Simulation summary

orthorhombic Pd<sub>14</sub>PtCu (Amm2, No. 38); r²SCAN; product of resistivity and electron mean free path along the least favourable axis: 10.8 ×10⁻¹⁶ Ω m²; transport spin polarization P<sub>t</sub>: 15 %
tetragonal Zr<sub>2</sub>CoRu (P4/mmm, No. 123); r²SCAN; product of resistivity and electron mean free path along the least favourable axis: 12.5 ×10⁻¹⁶ Ω m²; transport spin polarization P<sub>t</sub>: 22 %
orthorhombic Mn<sub>3</sub>RhPt<sub>4</sub> (Cmmm, No. 65); r²SCAN; product of resistivity and electron mean free path along the least favourable axis: 15.2 ×10⁻¹⁶ Ω m²; transport spin polarization P<sub>t</sub>: 13 %
La5NiZn4 (P4/mmm); r²SCAN; product of resistivity and electron mean free path along the least favourable axis: 20.5 ×10⁻¹⁶ Ω m²
triclinic Y<sub>3</sub>CoIn (P-1, No. 2); r²SCAN; product of resistivity and electron mean free path along the least favourable axis: 73.8 ×10⁻¹⁶ Ω m²
Ca4PdPt2Ag (R-3m); r²SCAN; product of resistivity and electron mean free path along the least favourable axis: 21.3 ×10⁻¹⁶ Ω m²
monoclinic Co<sub>5</sub>Ni (C2/m, No. 12); r²SCAN; product of resistivity and electron mean free path along the least favourable axis: 7.31 ×10⁻¹⁶ Ω m²; transport spin polarization P<sub>t</sub>: 57 %
orthorhombic V<sub>2</sub>Ir<sub>5</sub>Pt (Amm2, No. 38); r²SCAN; product of resistivity and electron mean free path along the least favourable axis: 14.6 ×10⁻¹⁶ Ω m²
Ru2Pt (P-3m1); r²SCAN; product of resistivity and electron mean free path along the least favourable axis: 8.33 ×10⁻¹⁶ Ω m²
CaLa2Mg3 (P4/mmm); r²SCAN; product of resistivity and electron mean free path along the least favourable axis: 26.2 ×10⁻¹⁶ Ω m²
monoclinic AgAu<sub>6</sub>Sn<sub>2</sub> (C2/m, No. 12); r²SCAN; product of resistivity and electron mean free path along the least favourable axis: 19.5 ×10⁻¹⁶ Ω m²
CuMnP2Se6 (C2); r2SCAN+rVV10; product of resistivity and electron mean free path along the least favourable axis: 91.1 ×10⁻¹⁶ Ω m²; transport spin polarization P<sub>t</sub>: 100 %
hexagonal Zr<sub>6</sub>MnS<sub>2</sub> (P-62m, No. 189); r²SCAN; product of resistivity and electron mean free path along the least favourable axis: 38.0 ×10⁻¹⁶ Ω m²
orthorhombic Rh<sub>6</sub>In<sub>5</sub>Al (Cmmm, No. 65); r²SCAN; product of resistivity and electron mean free path along the least favourable axis: 16.2 ×10⁻¹⁶ Ω m²
orthorhombic TiV<sub>2</sub>B (Cmcm, No. 63); r²SCAN; product of resistivity and electron mean free path along the least favourable axis: 19.8 ×10⁻¹⁶ Ω m²
tetragonal Au<sub>5</sub>Zn<sub>4</sub>Ga (P4/mmm, No. 123); r²SCAN; product of resistivity and electron mean free path along the least favourable axis: 10.9 ×10⁻¹⁶ Ω m²
tetragonal FeRuRh<sub>2</sub> (P4/mmm, No. 123); r²SCAN; product of resistivity and electron mean free path along the least favourable axis: 24.7 ×10⁻¹⁶ Ω m²
hexagonal Sr<sub>2</sub>Pd<sub>12</sub>Ga<sub>7</sub> (P-6, No. 174); r²SCAN; product of resistivity and electron mean free path along the least favourable axis: 29.5 ×10⁻¹⁶ Ω m²
monoclinic Ni<sub>5</sub>Te (C2/m, No. 12); r²SCAN; product of resistivity and electron mean free path along the least favourable axis: 18.3 ×10⁻¹⁶ Ω m²
tetragonal LaMgRhGe<sub>2</sub> (I-4m2, No. 119); r²SCAN; product of resistivity and electron mean free path along the least favourable axis: 22.5 ×10⁻¹⁶ Ω m²
rhombohedral Mg<sub>2</sub>Rh<sub>3</sub>P (R-3m, No. 166); r²SCAN; product of resistivity and electron mean free path along the least favourable axis: 22.5 ×10⁻¹⁶ Ω m²
monoclinic Nb<sub>2</sub>FeP (P2<sub>1</sub>/m, No. 11); r²SCAN; product of resistivity and electron mean free path along the least favourable axis: 33.9 ×10⁻¹⁶ Ω m²
tetragonal Mg<sub>7</sub>Zr (I4/mmm, No. 139); r²SCAN; product of resistivity and electron mean free path along the least favourable axis: 27.3 ×10⁻¹⁶ Ω m²
monoclinic Ag<sub>2</sub>Zn (C2/c, No. 15); r²SCAN; product of resistivity and electron mean free path along the least favourable axis: 11.0 ×10⁻¹⁶ Ω m²